Simulation summary

HSE06 run on AlCsHg₂Te₄ (space group P3₁21, trigonal) finished: computed bandgap = 1.88 eV